Computed values

## CsAtF₂ (R3̄m)
r2SCAN shifted to the HSE06 gap + spin-orbit coupling results
theoretical onset energy in excess of the band gap Eg: 0.71 eV
energy at which direct absorption first reaches 10 per micrometre: 5.90 eV
α at 589 nm (direct transitions only): 0.00 per μm
theoretical maximum power conversion efficiency of a 0.5 μm thick solar cell from direct absorption: 2.9 %

## Mg₃Ir₃CuGa₂ (P6̄2m)
DFT (r2SCAN) results
ε′(633 nm): -4.3
ε2 at 633 nm: 15